## full-Heusler Ru₂MnSb
PBEsol, Reuss's bound at 300 K results
Reuss lower bound on the bulk modulus at T = 300 K from GGA-PBEsol: 215.8 GPa

## LaNiSb (P6₃/mmc, No. 194)
PBEsol, Reuss's bound at 300 K results
Reuss lower bound on the bulk modulus at T = 300 K from GGA-PBEsol: 83.6 GPa